{"compound": "CaIn₂", "space_group": "P6₃/mmc", "method": "r2SCAN", "root mean square atomic displacement (Ca, ∥ c, 298 K) [Å]": 0.108, "rms displacement of Ca perpendicular to c at 298 K [Å]": 0.111, "root mean square atomic displacement (In, ∥ c, 298 K) [Å]": 0.108, "rms displacement of In perpendicular to c at 298 K [Å]": 0.096}
{"compound": "CoNiSi", "space_group": "Pnma", "method": "r2SCAN", "rms displacement of Co along the a axis at 298 K [Å]": 0.061, "rms vibrational amplitude of Co in the b direction at 298 K [Å]": 0.067, "root mean square atomic displacement (Co, ∥ c, 298 K) [Å]": 0.070, "rms displacement of Ni along the a axis at 298 K [Å]": 0.076, "rms vibrational amplitude of Ni in the b direction at 298 K [Å]": 0.064, "root mean square atomic displacement (Ni, ∥ c, 298 K) [Å]": 0.063}